First-principles data

With LDA on r2SCAN+rVV10 geometries, we obtain for a free-standing (011) slab of polar orthorhombic (Pca21) ZrO2 with 12 cation layers (c as the polar axis, uptake of 3 H2O per surface plus transfer of 1 H⁺ from the positive to the negative surface, cell area 38 Å²) (remark: not checked against measurements) a γ_surf (mean of both faces, relative to the crystal and free H2O at 0 K) of -0.44 J/m², a total energy referenced to the bulk monoclinic (P21/c) crystal and isolated H2O molecules at T = 0 K of -47.1 meV per cation and a bulk energy of the parent phase with respect to monoclinic P21/c bulk of 40.1 meV per cation.
Calculations on a freestanding HfO2 membrane with (101) faces and 8 cation layers, derived from the centrosymmetric Pbcn polymorph (orientation given in the axes of a 4.9 × 5.7 × 5.2 Å cell, both faces clean) with LDA on r2SCAN+rVV10 geometries (remark: not checked against measurements) yield a γ_surf (mean of both faces) of 1.77 J/m², an energy difference E − Em (m: bulk monoclinic P21/c phase) of 748.7 meV per cation, a bulk energy of the parent phase with respect to monoclinic P21/c bulk of 184.9 meV per cation and a magnitude of the vacuum potential step across the slab of 0.00 eV.
Calculations on a free-standing (001) film of 4 cation layers cut from polar orthorhombic (Pca21) Hf0.5Zr0.5O2 (polar axis c, Hf and Zr in alternate planes, with 1 × (F⁻ added on the positive face and O replaced by F on the negative face) per 26 Å² cell) with one-shot HSE06 on r2SCAN+rVV10 orbitals and geometries (remark: not checked against measurements) yield a γ_surf (mean of both faces, relative to the crystal and free HF and H2O at 0 K) of 0.98 J/m², a total energy referenced to the monoclinic (P21/c) bulk crystal and isolated HF and H2O at T = 0 K of 472.7 meV per cation and a bulk energy of the parent phase with respect to monoclinic P21/c bulk of 66.7 meV per cation.